Calculated properties

m-HfO2, La_Hf–V_O center, charge 0, spin 1/2, on the O site with 3 Hf at a mean 2.08 Å, about C1 symmetry, nucleus: O with 4 Hf at 2.12 to 2.29 Å, 2.12 Å from the atom with the most spin | PBEsol on HSE06 geometries | isotropic ¹⁷O hyperfine coupling a -20.0 MHz | axial ¹⁷O hyperfine coupling b (A∥ = a + 2b) -2.00 MHz | quadrupole coupling eQVzz/h of ¹⁷O -0.96 MHz | net spin on the atom (in its Voronoi cell) 0.016 electrons
α-quartz SiO2 (space group P3_221, #154), point defect Se_O, charge -1, spin 1/2, about C1 symmetry, nucleus: O with 2 Si at 1.59 to 1.67 Å, 1.67 Å from the atom with the most spin | DD-PBE0 on HSE06 geometries (remark: this charge is never the stable one) | isotropic ¹⁷O hyperfine coupling a -17.0 MHz | axial ¹⁷O hyperfine coupling b (A∥ = a + 2b) -2.52 MHz | quadrupole coupling eQVzz/h of ¹⁷O -5.28 MHz | net spin on the atom (in its Voronoi cell) 0.017 electrons